DFT results

Crystal; Symmetry; Functional; Result
(21-30) Sc2Al surface; #194; DFT-r2SCAN; surface energy 1.4 J/m²
Al4SiC4; P63mc; r2SCAN+rVV10; formation energy -0.2 eV per atom